Calculated properties

At the PBEsol on r2SCAN+rVV10 geometries level, an isolated AlN(10-10) slab of 6 cation planes built from the P6_3mc wurtzite phase (3×2 cell, bare, doped with 1 Lu for Al per 92 Å² cell, dopants in the middle layers) (remark: not checked against measurements) shows a solution energy (taking up rock-salt LuN and giving off wurtzite AlN) of 1.646 eV per Lu and a magnitude of the change on doping in the vacuum-level step of 0.06 eV.